DFT results

According to GGA-PBEsol, KMn$_{2}$Br$_{7}$ (Cmmm) (remark: not the ground state) has a heat of formation of -0.91 eV per atom.

At the DFT-LDA level, Si$_{6}$H$_{12}$N$_{3}$OP (R3m) (remark: doubtful: it includes the strain energy of another functional's geometry) shows a heat of formation of -0.37 eV per atom.

According to r²SCAN, Na$_{2}$MgZrSeS$_{3}$ (C2/m) (ordered C2/m structure with 44% unlike-atom pairs) has a heat of formation of -1.65 eV per atom.

According to HSE, Sr3HfMn2O9 (P-3m1) has a heat of formation of -2.71 eV per atom.

Experimentally, K2O (cubic, Fm-3m) has a formation enthalpy of -363.2 kJ/mol (298.15 K). At the SevenNet-0 (machine-learned potential) level, K2O (R-3m) shows a heat of formation of -1.04 eV per atom.

At the GGA-PBEsol level, MgZn4SSe4 (R3m) shows a heat of formation of -0.78 eV per atom.

According to GGA-PBEsol, Sr$_{4}$Ru$_{2}$CoNiSi$_{4}$ (P1) has a heat of formation of -0.55 eV per atom.

At the GGA-PBEsol level, Mg$_{2}$PbZnTe$_{4}$ (Pm) shows a heat of formation of -0.50 eV per atom.